Mo2AsP(010) surface (space group No. 26) (film 6.4 angstroms in thickness) was studied in LDA, where its electron work function equals 3.78 eV.
NiAgCu2(10-10) surface (space group No. 164) (film 6.9 angstroms in thickness) was studied in LDA, where its electron work function equals 5.08 eV.
TiSe(001) surface (space group No. 62) (film 9.3 angstroms in thickness) was studied in PBEsol, where its electron work function equals 4.04 eV.
As measured, Ru (P63/mmc) has a work function of 4.8 eV (approximate). face-centered cubic Ru(311) surface (film 13.5 angstroms in thickness) was studied in PBE, where its electron work function equals 4.44 eV.
Within PBE+rVV10L, MnP-type NiGe(010) surface (film 7.0 angstroms in thickness) is found to have an electron work function of 4.64 eV.
The point defect Ti_{Te}⁰ in a sheet of TiSTe (in-plane strain εxx = εyy = +1%, 36 atoms per cell) was studied in PBE (remark: doubtful), where its electron work function equals 5.04 eV.
Measurements on ZnO (P63mc) find a work function of 4.6 eV (catalyst support, n-type). B1 ZnO(110) surface (film 10.7 angstroms in thickness) was studied in PBE, where its electron work function equals 5.12 eV.
Si5C2Ge3(100) surface (space group No. 119) (film 5.4 angstroms in thickness) was studied in PBE, where its electron work function equals 4.94 eV.
A (001) slab of MnP (~9 Å thick, outermost P replaced by As) was studied in r²SCAN+rVV10 (remark: doubtful: the cells may be in different spin or electronic states, so their differences needn't come from the stated change), where its electron work function equals 5.25 eV.
Within PBE, a (0001) slab of Ti (roughly 12 angstroms thick) is found to have an electron work function of 3.32 eV.
An isolated sheet of TiSSe (space group No. 186) (1-layer) was studied in LDA, where its electron work function equals 5.67 eV.
The (100) surface of Hf3Si2 (space group P4/mbm) (7.0 Å film) was studied in PBEsol, where its electron work function equals 3.90 eV.
Within PBE, Nb2W2Mo(100) surface (space group No. 12) (film 19.4 angstroms in thickness) is found to have an electron work function of 3.11 eV.
A (111) slab of Ag3In (~10 Å thick, outermost Ag replaced by Li) was studied in LDA, where its electron work function equals 3.73 eV.
ZrWN2(11-20) surface (space group No. 187) (film 5.5 angstroms in thickness) was studied in r²SCAN+rVV10, where its electron work function equals 3.16 eV.
AuBe(001) surface (space group No. 198) (film 11.6 angstroms in thickness) was studied in PBE+SOC, where its electron work function equals 4.75 eV.